crystal, symmetry, case, method, result
Co₃AuIn₅Sn₃, #8, -, GGA-PBEsol, calculated bandgap 0.0 eV
NbW₃S₃Se₅, #156, biaxially strained by -2% in the (0001) plane, HSE06+D3(BJ), density of states within about 0.4 eV of the Fermi energy 0.221 states/eV per atom
PdPt₅, #12, same cell size and shape as CoPt₅, r²SCAN, density of states within about 0.2 eV of the Fermi energy 1.611 states/eV per atom
C₇H₄BrNO, #4, P = 1 GPa, HSE06+D3, longest C bond length in the first coordination shell 1.430 angstrom; ΔV/V_0 -7.700 %